formula; symmetry; method; R at λ = 450 nm [%]; R at λ = 550 nm [%]; R at λ = 633 nm [%]; R at λ = 650 nm [%]
WAl12; Im-3; DFT (r2SCAN); 71; 69; 70; 70
Sc4VRu5; P4/mmm; DFT (r2SCAN); 51; 53; 53; 53
La2MgAs2; P4/mbm; r2SCAN+rVV10; 36; 42; 47; 47
CaLaPdSi2; C2/m; DFT (r2SCAN); 42; 42; 44; 44
Ba3AuP; P2_1/m; r2SCAN+rVV10; 35; 30; 26; 26
Ag3GeO4; P-43n; DFT (r2SCAN); 14; 13; 14; 14
Mn4CoIrSi2; P-4m2; DFT (r2SCAN); 50; 50; 49; 49
Sr2Pd4InGe3; P-4m2; DFT (r2SCAN); 49; 69; 72; 72